1. monoclinic copper germanium sulphide: r2SCAN+rVV10 binding energy per atom relative to free atoms 4.01 eV per atom